DFT results

crystal  space group  system  theory  remark  electron band mass [m_e]
Na₂Li₄CdCl₈  #139  -  PBEsol+D3(BJ)  -  0.46
Sn₂Se₃S  #166  -  DFT (PBE)  -  0.31
Lu₄Ag₂LiCuS₈  #8  -  mBJ  doubtful  1.02
MgZnCl4  C2/m  sheet, 2 layers  DFT-LDA  -  0.42
HgZn₃Te₂Se₂  #8  -  r2SCAN meta-GGA  -  0.09
ScInAlGaO6  R3  -  DFT-LDA  -  0.34
Li2CdGeS4  Pmn21  -  r2SCAN meta-GGA  -  0.30
LiAg2Br3  Cmmm  -  DFT (PBE)  -  0.22
Sr₄AlGa₃Si₄H₄  #156  -  DFT-LDA  doubtful: the gap is so narrow that the bands may be inverted  0.27
CaGe₂Sn₃O₆  #8  -  DFT (PBEsol)  -  0.42
Ga₃InN₄  #8  -  DFT-LDA  -  0.12
Y₃TlZnAsP₃  #160  -  rev-vdW-DF2  -  0.72